First-principles data

Compound & Case & Method & Remark & Result \\
\hline
amorphous InGaZnO4 & O atom (bonded to 1 In, 2 Ga and 1 Zn; 2.58 Å from the defect) at an O vacancy holding two H (charge +2; as one H on metal and a hydroxyl; the missing O was bonded to 2 In and 1 Ga; nearest metals Ga at 1.8 Å, In at 2.1 Å, In at 3.0 Å, Ga at 3.7 Å and Ga at 3.7 Å) & HSE06 on r²SCAN geometries & such values missed their lab check; a learned potential made the glass; the sign means little, as η is near 1 & ¹⁷O quadrupolar coupling constant C_Q -3.88 MHz \\
amorphous In-Zn oxide (In:Zn = 1:3) & O atom (neighbours Zn at 1.95 Å (which has 4 O), Zn at 2.00 Å (4 O), Zn at 2.02 Å (4 O), Zn at 2.12 Å (3 O); 3.7 Å from the defect) at an O vacancy (charge 0; the missing O was bonded to 2 In and 2 Zn; nearest metals In at 1.4 Å, Zn at 2.1 Å, In at 2.7 Å, Zn at 3.2 Å and Zn at 3.3 Å) & r2SCAN & such values missed their lab check; a learned potential made the glass; includes a lasting rearrangement of the glass & ¹⁷O quadrupolar coupling constant C_Q 1.50 MHz; quadrupolar asymmetry parameter η$_Q$ 0.86 \\
amorphous In-Ga-Zn oxide (In:Ga:Zn = 4:2:3) & O atom (bonded to 2 In and 1 Zn; 2.64 Å from the defect) at interstitial H (charge -1; as H on metal; nearest metals Zn at 1.8 Å, In at 1.9 Å, Zn at 3.0 Å, Zn at 3.1 Å and In at 3.2 Å) & LAK on r²SCAN geometries & such values missed their lab check; a learned potential made the glass; usually not the lowest form at this charge & ¹⁷O quadrupolar coupling constant C_Q 4.40 MHz \\
non-crystalline Ga$_2$O$_3$ & O atom (of a hydroxyl; neighbours Ga at 1.95 Å (which has 5 O), Ga at 1.96 Å (5 O); H at 0.975 Å; 0.98 Å from the defect) at interstitial H (charge +1; as a hydroxyl; nearest metals Ga at 2.3 Å, Ga at 2.4 Å, Ga at 2.5 Å, Ga at 2.7 Å and Ga at 3.1 Å) & HSE06 on r²SCAN geometries & such values missed their lab check; a learned potential made the glass & ¹⁷O quadrupolar coupling constant C_Q -5.73 MHz; quadrupolar asymmetry parameter η$_Q$ 0.83 \\
amorphous indium gallium zinc oxide with an atomic ratio of In:Ga:Zn = 2:2:1 & O atom (of a hydroxyl; neighbours Zn at 1.99 Å (which has 4 O), In at 2.26 Å (6 O), In at 2.47 Å (4 O); H at 0.969 Å; 0.97 Å from the defect) at interstitial H (charge -1; as a hydroxyl; nearest metals Zn at 2.2 Å, In at 2.5 Å, In at 2.6 Å, Ga at 2.7 Å and Zn at 2.7 Å) & HSE06 on r²SCAN geometries & such values missed their lab check; a learned potential made the glass; metals trap two of the electrons, and in HSE06 such forms are almost never as stable as charge +1; includes a lasting rearrangement of the glass & ¹⁷O quadrupolar coupling constant C_Q -6.23 MHz; quadrupolar asymmetry parameter η$_Q$ 0.57 \\
amorphous indium gallium zinc oxide with an atomic ratio of In:Ga:Zn = 4:1:1 & O atom (bonded to 2 In and 1 Zn at 1.91 to 2.10 Å), quenched structure 2, no defects & r2SCAN & such values missed their lab check; a learned potential made the glass; the sign means little, as η is near 1 & ¹⁷O quadrupolar coupling constant C_Q 3.91 MHz; quadrupolar asymmetry parameter η$_Q$ 0.90 \\
amorphous Ga-Zn oxide (Ga:Zn = 2:1) & O atom (bonded to 2 Ga and 2 Zn; 2.98 Å from the defect) at an O vacancy holding one H (charge -1; as H on metal; the missing O was bonded to 2 Ga and 1 Zn; nearest metals Ga at 1.3 Å, Ga at 2.0 Å, Zn at 2.1 Å, Ga at 3.1 Å and Ga at 3.3 Å) & LAK on r²SCAN geometries & such values missed their lab check; a learned potential made the glass; metals trap two of the electrons, and in HSE06 such forms are almost never as stable as charge +1 & ¹⁷O quadrupolar coupling constant C_Q -2.55 MHz \\
amorphous indium gallium zinc oxide with an atomic ratio of In:Ga:Zn = 3:1:1 & O atom (bonded to 2 In and 1 Ga at 1.88 to 2.15 Å) (the lower in coupling of 2 such), quenched structure 4, no defects & HSE06 on r²SCAN geometries & such values missed their lab check; a learned potential made the glass & ¹⁷O quadrupolar coupling constant C_Q 2.64 MHz \\
amorphous In-Ga-Zn oxide (In:Ga:Zn = 1:2:1) & O atom (bonded to 2 In and 1 Ga at 1.90 to 2.25 Å), defect-free, quenched sample 3 & r2SCAN & such values missed their lab check; a learned potential made the glass & ¹⁷O quadrupolar coupling constant C_Q 4.81 MHz; quadrupolar asymmetry parameter η$_Q$ 0.37 \\
amorphous In-Ga-Zn oxide (In:Ga:Zn = 2:1:1) & O atom (bonded to 2 In and 1 Ga; 3.93 Å from the defect) at interstitial H (charge -1; as a hydroxyl; nearest metals In at 2.8 Å, In at 2.8 Å, In at 2.9 Å, In at 3.0 Å and In at 3.1 Å) & LAK on r²SCAN geometries & such values missed their lab check; a learned potential made the glass; it may ionize in a larger cell; metals trap two of the electrons, and in HSE06 such forms are almost never as stable as charge +1; includes a lasting rearrangement of the glass & ¹⁷O quadrupolar coupling constant C_Q 5.80 MHz \\
amorphous indium gallium zinc oxide with an atomic ratio of In:Ga:Zn = 2:3:1 & O atom (bonded to 2 In and 1 Ga; 3.54 Å from the defect) at interstitial H (charge -1; as a hydroxyl; nearest metals Ga at 2.5 Å, Ga at 2.7 Å, In at 2.8 Å, In at 3.0 Å and Ga at 3.2 Å) & LAK on r²SCAN geometries & such values missed their lab check; a learned potential made the glass; it may ionize in a larger cell; metals trap two of the electrons, and in HSE06 such forms are almost never as stable as charge +1 & ¹⁷O quadrupolar coupling constant C_Q 5.02 MHz \\
amorphous indium gallium zinc oxide with an atomic ratio of In:Ga:Zn = 5:1:6 & O atom (bonded to 1 In and 3 Zn at 1.93 to 2.21 Å), quenched structure 4, no defects & r²SCAN with semicore states & such values missed their lab check; a learned potential made the glass & ¹⁷O quadrupolar coupling constant C_Q 3.39 MHz \\